First-principles data

At the hybrid DFT (HSE06) level, Ru3Nb (P63/mmc) (in the VRu3 lattice) (remark: without LO-TO splitting) shows a highest phonon wavenumber at q = 0 (without LO–TO splitting) of 279 1/cm.

According to DFT (r2SCAN), CoRhTa (P63/mmc) (+1.5% isotropic strain within the (0001) plane) (remark: without LO-TO splitting) has a highest phonon wavenumber at q = 0 (without LO–TO splitting) of 271 1/cm.